With PET-OMAD-S+D3(BJ) (machine-learned potential), we obtain for the W<sub>Ta</sub> defect (site 4 of 4) in Ta<sub>3</sub>S<sub>2</sub> (space group Aem2) (1 in 24) a substitution energy E<sub>sub</sub> of 1.13 eV.
With PET-MAD-S 1.6 (machine-learned potential), we obtain for the Ta<sub>Nb</sub> defect in K<sub>2</sub>NbBiO<sub>6</sub> (space group Fm-3m) (1 in 4) a substitution energy E<sub>sub</sub> of -0.78 eV.
Calculations on the F<sub>O</sub> defect in MgCr<sub>2</sub>O<sub>4</sub> (space group I4<sub>1</sub>/amd) (1 in 16) with PBEsol yield a substitution energy E<sub>sub</sub> of 1.25 eV.
With PET-OMAD-S (machine-learned potential), we obtain for Mg substituting for Na in NaLiTa2O6 (space group R3) (1 in 4) a substitution energy E<sub>sub</sub> of -0.75 eV.
Calculations on Zn substituting for Ga (site 1 of 2) in GaAlN2 (space group Cm) (1 in 8) with PBE (remark: doubtful) yield a substitution energy E<sub>sub</sub> of 2.49 eV.
With AM05, we obtain for the Bi<sub>Ta</sub> defect (site 2 of 2) in Ta<sub>3</sub>WN<sub>4</sub> (space group P-6m2) (1 in 12) (remark: doubtful: it includes the strain energy of another functional's geometry) a substitution energy E<sub>sub</sub> of 7.02 eV.
With SevenNet-l3i5 (machine-learned potential), we obtain for the Mg<sub>Li</sub> defect in half-Heusler LiZnN (1 in 16) a substitution energy E<sub>sub</sub> of 0.06 eV.
With PBEsol, we obtain for the Sb<sub>Sn</sub> defect in SnMgO<sub>2</sub> (space group P2<sub>1</sub>/m) (1 in 8) a substitution energy E<sub>sub</sub> of 1.35 eV.
Calculations on the B<sub>Be</sub> defect in BeGeAs<sub>2</sub> (space group R3m) (1 in 7) with RPBE+D3 (remark: doubtful: it includes the strain energy of another functional's geometry) yield a substitution energy E<sub>sub</sub> of 1.16 eV.
Calculations on the Si<sub>In</sub> defect in chalcopyrite CuInSe<sub>2</sub> (1 in 8) with SevenNet-0 (machine-learned potential) yield a substitution energy E<sub>sub</sub> of 0.91 eV.
With r2SCAN, we obtain for Mo substituting for Ta (site 1 of 2) in Hf2Ta3NbC6 (space group P2/m) (1 in 6) a substitution energy E<sub>sub</sub> of 1.76 eV.
Calculations on the S<sub>As</sub> defect in ordered In<sub>0.5</sub>Al<sub>0.5</sub>As<sub>0.5</sub>Sb<sub>0.5</sub> (space group R3m) (1 in 7) with optB88-vdW (remark: doubtful: it includes the strain energy of another functional's geometry) yield a substitution energy E<sub>sub</sub> of 0.06 eV.
Calculations on the Pt<sub>Cu</sub> defect in ScCu<sub>2</sub> (space group I4/mmm) (1 in 18) with PET-OMAD-S (machine-learned potential) yield a substitution energy E<sub>sub</sub> of -1.61 eV.
Calculations on Mg substituting for Li in LiHg3 (space group P63/mmc) (under +1.2% of biaxial strain in the (0001) plane, 1 in 6) with PBEsol yield a substitution energy E<sub>sub</sub> of 0.29 eV.
With SevenNet-l3i5 (machine-learned potential), we obtain for As substituting for Si (site 2 of 5) in CSi5 (space group P3m1) (1 in 20) a substitution energy E<sub>sub</sub> of 0.03 eV.
Calculations on the I<sub>Se</sub> defect in Se (space group Pm-3m) (1 in 64) with optB88-vdW (remark: doubtful: it includes the strain energy of another functional's geometry) yield a substitution energy E<sub>sub</sub> of -0.07 eV.